| Formula | Space group | System | Method | Remark | Result |
|---|---|---|---|---|---|
| first transition state in the aqueous cleavage of the Si-O bond of Si(OH)2-O in the ring Si(OH)2O(SiH2O) (a cluster model of strained SiO2) by acid hydrolysis with H3O⁺ | - | 3 further explicit waters, etchant at 1 mol/L, associative path; at this point: Si-O forms | B3LYP-D4/C-PCM | - | Si-O bond distance (bond to the leaving group) 1.698 angstrom; absolute value of the imaginary frequency 81 cm-1; Si-O distance (forming bond) 2.707 angstrom; angle between the forming bond and the leaving-group bond 83 ° |
| H:Si0.5Ge0.5(100)-2×1 (two H per dimer, one on each atom) | - | reaction Si-H* + SiH(NMe2)3 → Si-SiH(NMe2)2* + HNMe2 (ligand exchange on a hydrogen-ended surface), 1.22 nm² cell | HSE06-D3(BJ)//r²SCAN+rVV10 | not checked against measurements; includes a rearrangement after desorption; one random arrangement of the alloy | desorption energy E_des (gaseous product) -0.20 eV |
| the gas-phase ion-pair formation e⁻ + SiF2(NH2)2 → SiF2(NH2)⁺ + NH2⁻ + e⁻ | - | - | CCSD(T)//ωB97X-D3(BJ) | not checked against measurements | E_th (thermochemical, 0 K) 11.86 eV |
| an O vacancy in amorphous In-Ga-Zn oxide (In:Ga:Zn = 1:4:1) | - | 174-atom sample no. 5 | DD-PBE0 | a learned potential made the glass; not checked against measurements; the highest saddle's energy is only estimated | E_m (long-range, from the deepest site), q = +2 1.71 eV |
| Si36O75H6 model of amorphous SiO2 with a 1:6 OH-to-Si ratio | - | reaction Si-O + HCl → Si-Cl + H-O of one molecule with one Si-O bond, at one 1.59 Å bond picked as typical, with the attacked Si bonded to 4 O, and the leaving O to 2 Si at an angle of 172° to the bond | rev-vdW-DF2 on r²SCAN+rVV10 geometries | barely checked against measurements; the glass is a bond-switching model; probably about 0.2 eV too low, to judge by coupled cluster on molecules; the attacked bond doesn't fully break | reaction barrier measured from the free molecule and the empty glass 1.51 eV; activation energy relative to the molecule's lowest-energy state next to the bond 1.35 eV |
| carbon substituting for oxygen near the interface of amorphous SiO2 on amorphous InGaZnO4, model 2 | - | 4.0 Å into the amorphous InGaZnO4 from interface 1 | r2SCAN | one site in one model; one charge is only metastable; the glass itself may hold the carrier; includes a wider rearrangement of the stack; an unsure charge correction; the same calculation in HSE06 missed its lab check | defect level (+4/-2) above E_V of a-InGaZnO4 1.77 eV |
| Chevrel phase CdMo6Se8 | - | r2SCAN structure | r2SCAN | - | ballistic-limit conductance per cross-sectional area, current crossing the (0001) plane 0.178 ×10¹⁵ S/m²; ballistic-limit conductance per cross-sectional area, current crossing the (10-10) plane 0.159 ×10¹⁵ S/m²; ballistic-limit conductance per cross-sectional area, current crossing the (11-20) plane 0.157 ×10¹⁵ S/m²; ballistic-limit conductance per cross-sectional area, current crossing the (10-11) plane 0.165 ×10¹⁵ S/m² |
| hexagonal YPdAl | P-62m | r2SCAN structure | HSE06 + Boltzmann transport with a constant mean free path | the same calculation in r2SCAN missed its lab check; may not be converged; so anisotropic that a polycrystal's value can lie far from the mean | ordinary Hall effect (OHE) coefficient in a weak a-axis magnetic field at 295 K (negative for electrons) 0.616 ×10⁻¹⁰ m³/C; ordinary weak-field Hall coefficient at 295 K with the field along the c axis (negative for electron-like carriers) 1.22 ×10⁻¹⁰ m³/C; ordinary ⟨R_H⟩ (295 K, B → 0, orientation average) 0.817 ×10⁻¹⁰ m³/C |
| Cu2O(100) surface bearing 5.6 bridging OH groups per nm², representing the native oxide of copper | - | reaction O-H* + RuO4 → O* and (RuO4·H)*, 1.43 nm² cell | r²SCAN+rVV10 | - | H–O separation at the saddle point for the bond that forms 1.07 angstrom; d_TS(O–H) of the bond cleaved in the reaction 1.45 angstrom; lower limit of the transition-state imaginary frequency 277 cm-1 |
| SeO2Cl → SeO2 + Cl (gas phase) | - | - | CCSD(T)//ωB97X-D3(BJ) | not checked against measurements | 0 K bond dissociation energy 0.45 eV |
| amorphous Al2O3 with 7.2 OH/nm² | - | reaction [C4H10O3P]* + Mo(CO)6 → [C4H10O3P]Mo(CO)5* + CO at a full inhibitor layer of butylphosphonic acid (bound by BuPO3H2 + OH* → PC4H10O3* + H2O; 5.4 per nm²), 1.11 nm² cell, gas at 10 Pa | transition-state theory on rev-vdW-DF2//r²SCAN+rVV10 | not checked against measurements; a higher saddle may lie on the way; from a constrained structure, not a true saddle; one patch of a glass that a learned potential made; the constraint may raise the top; the reference layer relaxed to a lower form; the slab has a lower form; with estimated vibrations | Arrhenius activation energy for reaction from the adsorbed state (250 °C) 2.48 eV; log10 of the surface reaction rate constant relative to the adsorbed state, k in s⁻¹, T = 250 °C -11.6; lg of the reactive collision probability at the surface at 250 °C -25.3 |
| GaAs (F-43m) with 6.25% of the Ga atoms replaced by Zn (1.4×10²¹ cm⁻³) | - | periodic array of neutral dopants, at the undoped r2SCAN lattice | r2SCAN | not checked against measurements | change in Fermi level penetration into the valence band caused by the spin–orbit interaction (undoped host, rigid-band model, matched hole concentration) 0.102 eV |
| the reactant complex of the gas-phase addition VOCl3 + N2H4 → V(NH2NH)(OH)Cl3 | - | singlet | ωB97M-V//ωB97X-D3(BJ) | not checked against measurements | H − H(separated reactants) at 298 K -70.3 kJ/mol |
| bare Mo(110) surface | - | reaction Ru(EtCp)2 → Ru(EtCp)* + EtCp* (Ru(EtCp)2 = bis(ethylcyclopentadienyl)ruthenium) at a full inhibitor layer of ethanol (bound by EtOH → C2H5O* + ½ H2; 5.9 per nm²), less one molecule per cell,, 1.54 nm² cell, gas at 10 Pa | transition-state theory on rev-vdW-DF2//r²SCAN+rVV10 | not checked against measurements; a product has no bond to the surface, and might desorb; a spectator ligand has slipped on or left its metal; from a constrained structure, not a true saddle; the product can fall back, so it assumes a further step that takes 1 s; the reference layer relaxed to a lower form; the top may be a constrained point on the way into the layer; with estimated vibrations | log10 of net reaction events per site per second at 150 °C, disregarding competing reactions -21.9; log10 of net reaction events per site per second at 250 °C, disregarding competing reactions -20.3; log10 of net reaction events per site per second at 350 °C, disregarding competing reactions -19.3 |
| adsorbed SiClI3 on Si-terminated Mo3Si(110) | - | - | detailed balance with unit sticking on r²SCAN+rVV10//rev-vdW-DF2 | the same calculation in rev-vdW-DF2 missed its lab check on binding energies; some starts fell apart, so it may be short-lived | log10 k_des (s⁻¹) at 200 °C -6.8; log10 k_des (s⁻¹) at 300 °C -2.7; log10 k_des (s⁻¹) at 400 °C 0.2 |
| the gas-phase dissociative electron attachment e⁻ + AlCl2(OCH2CF3) → AlCl2⁻ + OCH2CF3 | - | - | r²SCAN-D4//ωB97X-D3(BJ) | not checked against measurements | E_th (thermochemical, 0 K) 2.70 eV |